formula & space group & case & theory & remark & result \\
\hline
InGa3P4 & P3m1 & -1% biaxial strain in the (10-10) plane & rev-vdW-DF2 & - & mh* (harmonic average over directions) 0.260 m0; E_strain 2.335 meV/atom; direction-averaged in-plane stress σip (positive for tension) -1.654 GPa \\
NaCa4Ta3O12 & Im-3m, cubic & - & vdW-DF2 & doubtful & mh* (harmonic average over directions) 2.949 m0 \\
CdHfSi2O7 & C2, monoclinic & - & optB86b-vdW & - & mh* (harmonic average over directions) 2.222 m0; optical transition energy (median) 10.33 eV \\
orthorhombic ZnSiN2 & Pna21, orthorhombic & - & WC & - & mh* (harmonic average over directions) 1.198 m0 \\
InAl5As5Sb & Cm & - & TASK & - & mh* (harmonic average over directions) 0.279 m0 \\
In3GaTeS3 & Pm, monoclinic & - & MS-PBEl & - & mh* (harmonic average over directions) 3.913 m0 \\
Nb2MoO8 & Cmm2, orthorhombic & using the V2MoO8 cell parameters & PBEsol & doubtful & mh* (harmonic average over directions) 2.130 m0 \\
Pb3Mg2S5 & C2/m, monoclinic & - & PBEsol & - & mh* (harmonic average over directions) 0.241 m0 \\